Compound	Space group	Method	Result
cubic antiperovskite Sr3AsN	-	r2SCAN with spin–orbit coupling	valence-band spin-orbit splitting ΔSO 0.026 eV; valence-band spin splitting 0.00 meV; linear-in-k valence-band spin-splitting parameter 0.00 eV Å; SOC-induced conduction-band spin splitting 0.00 meV; conduction band spin splitting parameter αc 0.00 eV Å
LiTaF6	Fm-3m, No. 225	r2SCAN with spin–orbit coupling	valence-band spin-orbit splitting ΔSO 0.033 eV; valence-band spin splitting 0.00 meV; linear-in-k valence-band spin-splitting parameter 0.00 eV Å; conduction-band spin-orbit splitting ΔSO 0.49 eV; SOC-induced conduction-band spin splitting 0.00 meV
Na2Y2SnS6	C2/m, No. 12	r2SCAN with spin–orbit coupling	valence-band spin-orbit splitting ΔSO 0.11 eV; valence-band spin splitting 0.00 meV; linear-in-k valence-band spin-splitting parameter 0.00 eV Å; SOC-induced conduction-band spin splitting 0.00 meV; conduction band spin splitting parameter αc 0.00 eV Å
Na3Sr3GaAs4	P6_3mc, No. 186	r2SCAN with spin–orbit coupling	valence-band spin-orbit splitting ΔSO 0.26 eV; valence-band spin splitting 0.00 meV; linear-in-k valence-band spin-splitting parameter 0.10 eV Å; SOC-induced conduction-band spin splitting 0.00 meV